- diffusion of chlorine along the Σ3 (112)[1-10] symmetrical tilt grain boundary in face-centered cubic iridium: RPBE (remark: the same calculation in r2SCAN missed its lab check) segregation energy, E_seg, with respect to the most stable bulk site in Ir (negative for attraction) -1.47 eV